Calculated properties

We ran HSE on C replacing O, plus added H, near the interface of an amorphous Al₂O₃ layer on amorphous InGaZn₄O₇ (6.6 Å into the amorphous InGaZn4O7 from interface 1) (remark: one site in one model; a metastable level; the glass itself may hold the carrier; the passivant doesn't stay bonded at the defect; includes a wider rearrangement of the stack; this method missed its lab check) and found that its transition level above valence band of amorphous InGaZn4O7 (+2/+1) is 2.21 eV and its transition level above valence band of amorphous InGaZn4O7 (0/-1) is 1.60 eV.